Simulation summary

At the PBEsol level, Ba2CuO2F in R-3m, rhombohedral shows a second-order elastic constant C33 of 50.41 GPa, a second-order elastic constant C44 of 13.29 GPa, a ν_VRH of 0.377, a polycrystalline longitudinal sound velocity of 3.640 km s⁻¹, a polycrystalline transverse sound velocity of 1.620 km s⁻¹ and a Debye temperature from elastic constants of 197.1 K.

According to PBEsol, Nb3CrAl2Si2 in P3m1, trigonal has a second-order elastic constant C33 of 190.5 GPa, a second-order elastic constant C44 of 134.4 GPa, a ν_VRH of 0.320, a polycrystalline longitudinal sound velocity of 6.208 km s⁻¹, a polycrystalline transverse sound velocity of 3.193 km s⁻¹ and a Debye temperature from elastic constants of 418.3 K.

According to PBEsol, Sr5Cu in P4/mmm, tetragonal has a second-order elastic constant C33 of 26.28 GPa, a second-order elastic constant C44 of 11.75 GPa, a ν_VRH of 0.266, a polycrystalline longitudinal sound velocity of 2.922 km s⁻¹, a polycrystalline transverse sound velocity of 1.651 km s⁻¹ and a Debye temperature from elastic constants of 157.4 K.

At the HSE06 level, AgZrPd2 in P63/mmc, hexagonal shows a second-order elastic constant C33 of 211.0 GPa, a second-order elastic constant C44 of 19.66 GPa, a ν_VRH of 0.402, a polycrystalline longitudinal sound velocity of 4.383 km s⁻¹, a polycrystalline transverse sound velocity of 1.773 km s⁻¹ and a Debye temperature from elastic constants of 228.3 K.